First-principles data

Within rev-vdW-DF2, AgPt in No. 123 (remark: doubtful: the cell and its end members may not have kept one structure) is found to have a ΔE_mix vs. Fm3̄m Ag and Fm3̄m Pt of 73.66 meV atom⁻¹.